First-principles data

According to r2SCAN molecular dynamics, the Si recoil in Si (space group Fd-3m, cubic) (coordination 4 Si, 144-atom box, 0 K, recoil angle ≈3° to [100] and 52° to a PKA-to-neighbor bond vector, impact parameter b = 1.9 Å for Si 1.4 Å ahead) (remark: not checked against measurements; may be too low, as the damage wasn't relaxed; from the kinematics of one head-on collision with a free atom) has a minimum Xe ion energy to give the threshold recoil (for any lasting damage) of 25.8 eV and a minimum electron energy to give the threshold recoil (for any lasting damage) of 165 keV.
At the r2SCAN-D4//ωB97X-D3(BJ) level, the gas-phase dissociative ionization e⁻ + SbOCl2 → SbCl2⁺ + O + 2 e⁻ (remark: not checked against measurements) shows a thermochemical threshold energy at 0 K of 11.47 eV.
According to DFT (LDA), nickel-doped o-HfO2 (Pbcn), dopant content 3.12% of cation sites, compensating oxygen-vacancy content 1.56% of oxygen sites (σ = 0, single SQS configuration, Hf31NiO63) (remark: not checked against measurements) has a calculated band gap (counting any defect levels) of 0.7 eV.
At the LAK on r2SCAN geometries level, Ge-doped β-Ga2O3 (C2/m, 2.5% of Ga sites substituted, 9.5×10²⁰ cm⁻³) (uncharged dopants in a regular array, each next to 4 oxygen atoms, r2SCAN lattice as before doping, mirror-only site symmetry, SOC ignored) (remark: the same calculation in HSE06 missed its lab check; another form is close in energy, and other methods may prefer it) shows a calculated change in the band gap (undoped host with as many electrons in jellium) of -0.005 eV, a rise of the absorption edge (undoped host with as many electrons in jellium) of 1.024 eV, an optical effective mass (undoped host with as many electrons in jellium) of 0.427 m_e and a unscreened plasma energy (undoped host with as many electrons in jellium) of 1.75 eV.
At the r2SCAN+rVV10 level, wurtzite-structure GaN containing 16.7 at.% calcium and 16.7 at.% germanium relative to total cations (single-domain, fully relaxed Ga32Ca8Ge8N48 supercell, one special quasi-random structure) (remark: this method missed its lab check) shows a piezoelectric constant d33 of 4.7 pm/V, a piezoelectric constant d31 of -2.3 pm/V, a piezoelectric constant d15 of -4.5 pm/V and a piezoelectric constant d33,f of a clamped film (along c) of 3.05 pm/V.
According to DFT-r2SCAN, Mo substituting for Si at the coincidence interface of tetragonal MoSi2(110) with TiN(001) (most stable site, antisite density one per 1.06 nm², cells matched 6:12 at the surfaces, in-plane twist 1.7°, TiN strains 2.7% and -3.8%) (remark: an idealized interface, with no sites tried inside the TiN) has a Voronoi volume of the Mo antisite atom of 14.5 Å³.
At the PBEsol + transition-state theory with r2SCAN vibrations level, Ni on Si's site paired with one Si vacancy in Ni2Si (space group Pnma) (remark: the same calculation in r2SCAN missed its lab check on diffusion in compounds) shows a log10 of the defect's own diffusion coefficient in cm²/s at 300 °C (along b) of -12.8.
At the r2SCAN+rVV10 level, one Ar atom in phosphorus-doped oxide (PSG) with 1 P per 8 Si (Si32P4O74 cell) (solute at rest in its lowest-energy site in one amorphous cell, centred 3.13 Å from the nearest atom of the solute-free host, minimum solute–host separation r(Ar–O) = 3.17 Å) (remark: the glass is a bond-switching model) shows a harmonic wavenumber of the guest with the glass held still (highest mode) of 80 cm-1, a harmonic wavenumber of the guest with the glass held still (2nd highest mode) of 70 cm-1 and a harmonic wavenumber of the guest with the glass held still (3rd highest mode) of 30 cm-1.
At the scalar-relativistic CCSD(T) level, a free pair of neutral iodine and bismuth atoms (most stable electronic state found, E = 0 for the dissociated atoms) (remark: not checked against measurements; lacks spin-orbit coupling, which matters here) shows an interaction energy (2 Å apart) of 6.203 eV, an interaction energy (2.2 Å apart) of 1.261 eV, an interaction energy (2.4 Å apart) of -1.015 eV and an interaction energy (2.6 Å apart) of -1.905 eV.
According to DFT-r2SCAN, Sb at the Ga position (SbGa) in GaN (defect charge of +2) (remark: such values missed their lab check, which had only other elements) has an initial-state Ga 2p binding-energy shift from the perfect crystal (mean over 3 atoms 3.2 Å from the defect's centre) of 0.91 eV and an initial-state Ga 2p binding-energy shift from the perfect crystal (mean over 9 atoms 3.3 Å from the defect's centre) of 0.91 eV.
According to TASK on r2SCAN geometries, heavily As-doped Si3Ge (P-4m2) with 0.694% substitution on the Si sublattice (2.5×10²⁰ cm⁻³) (ordered alloy, periodic array of neutral dopants, site beside 2 Si and 2 Ge, at the undoped r2SCAN lattice, site symmetry mm2, no spin-orbit coupling) (remark: not checked against measurements; another form is close in energy, and other methods may prefer it) has a Fermi level above the conduction band edge (undoped host with as many electrons in rigid bands) of 0.297 eV and a density of states at the Fermi level (undoped host with as many electrons in rigid bands) of 2.2e+21 per eV per cm³.
At the PBEsol ΔSCF on r2SCAN+rVV10 geometries level, an O atom (bonded to 2 H, and to Ir of the surface) of intact adsorbed H2O on Ir(111) (clean surface) (0.98 nm⁻² coverage) shows a core-level O 1s binding energy (from the Fermi level, calibrated to one measured line) of 533.04 eV.
According to ωB97X-D3(BJ), gaseous ZnMeBr⁻ (doublet, anion of: bromo(methyl)zinc) has a Zn-C distance of 2.035 Å, a Zn-Br distance of 2.476 Å and a Br-Zn-C angle of 116 degrees.
According to scalar-relativistic Hartree-Fock, a free pair of neutral neon and barium atoms (most stable electronic state found, E = 0 for the dissociated atoms) (remark: not checked against measurements) has an interaction energy (3.25 Å apart) of 0.186 eV and an interaction energy (3.5 Å apart) of 0.136 eV.
At the PBEsol + defect scattering theory level, Zr at the Ni position (ZrNi) in NiSi (space group Pnma, orthorhombic) (remark: not checked against measurements) shows a residual resistivity in the dilute limit (averaged over directions) of 44.9 μΩ cm per at.%.
At the DFT-r2SCAN level, an O atom (bonded to 4 In; 2.82 Å from the defect) at interstitial H (charge +1; as a hydroxyl; nearest metals In at 2.5 Å, In at 2.6 Å, In at 2.7 Å, In at 2.9 Å and In at 3.0 Å) in indium zinc oxide (amorphous, 5 In per 1 Zn) (remark: not checked against measurements; a learned potential made the glass; without the cell's charged background, about 0.2 eV higher per unit of positive charge; with the core hole its sign may differ) shows an initial-state O 1s binding-energy shift (relative to its element's mean in the defect-free film) of 0.18 eV and an initial-state O 1s binding-energy shift (relative to the same atom without the defect) of -0.04 eV.